formula  system  theory  remark  ¹¹⁵In nuclear quadrupole coupling constant (C_Q) [MHz]
amorphous In-Ga-Zn oxide (In:Ga:Zn = 10:1:1)  In atom (bonded to 6 O; 3.82 Å from the defect) at interstitial H (charge -1; as H on metal; nearest metals In at 1.8 Å, In at 1.8 Å, In at 3.2 Å, In at 3.3 Å and In at 3.5 Å)  LAK on r2SCAN geometries  such values missed their lab check, which had only other elements; a learned potential made the glass; usually not the lowest form at this charge; includes a lasting rearrangement of the glass  -275